Calculated properties

two-dimensional SnSe monolayer with the SnS-type lattice, under +2% uniaxial strain along the zigzag direction, armchair lattice constant fixed, relaxed from a polar initial structure by r2SCAN+rVV10 (remark: not checked against measurements) -> shortest Sn–Se interatomic distance for Sn with 5 neighbours 2.69 angstrom, maximum Sn–Se bond length for Sn with coordination number 5 3.38 angstrom